Simulation summary

LAK on r²SCAN geometries gives the 24 Zn atoms in low-density non-crystalline InGaZnO$_4$ (mass density 5.53 g/cm³) (pristine, quenched model 4) (remark: such values missed their lab check; a learned potential made the glass) a mean absolute C_Q(⁶⁷Zn) (all sites) of 23.6 MHz and an average magnitude of C_Q(⁶⁷Zn) for the 22 Zn atoms bonded to 4 O of 24.2 MHz. HSE06 on r²SCAN geometries predicts that the 24 Zn atoms in a-InGaZnO (In:Ga:Zn = 3:1:2) (pristine, quenched model 5) (remark: such values missed their lab check; a learned potential made the glass) has a mean absolute C_Q(⁶⁷Zn) (all sites) of 20.0 MHz, an average magnitude of C_Q(⁶⁷Zn) for the 20 Zn atoms bonded to 4 O of 21.5 MHz and an average magnitude of C_Q(⁶⁷Zn) for the 3 Zn atoms bonded to 5 O of 11.7 MHz. r²SCAN with semicore states gives the 14 Zn atoms in amorphous In-Ga-Zn oxide (In:Ga:Zn = 2:2:1) (defect-free, quenched sample 7) (remark: such values missed their lab check; a learned potential made the glass) a mean absolute C_Q(⁶⁷Zn) (all sites) of 21.2 MHz and an average magnitude of C_Q(⁶⁷Zn) for the 11 Zn atoms bonded to 4 O of 19.0 MHz.